First-principles data

## Ca1 Cd1 O1 S1 (No. 25)
r²SCAN+D4 results
remark: doubtful: it includes the strain energy of another functional's geometry
energy of mixing ΔE_mix (reference states: Ca2OS and Cd2OS, both in space group Pmmn): -11.96 meV/atom